First-principles data

Within HSE, C on O's site with added F near the interface of amorphous HfO2 on amorphous In2O3 (6.4 Å into the amorphous In2O3 from interface 1) (remark: one site in one model; includes a wider rearrangement of the stack; an unsure charge correction; not checked against measurements) is found to have an E$_{bind}$ (> 0 if bound) relative to interstitial F 5.8 Å into amorphous In$_2$O$_3$, E$_F$ at VBM (a-In$_2$O$_3$) of -4.42 eV, a binding energy (positive if bound) relative to interstitial F 5.8 Å into the amorphous In$_2$O$_3$, Fermi level at mid-gap of amorphous In$_2$O$_3$ of -2.38 eV and a binding energy of F relative to interstitial F at 5.8 Å into the amorphous In$_2$O$_3$, positive for bound, E$_F$ at the a-In$_2$O$_3$ CBM of -1.77 eV.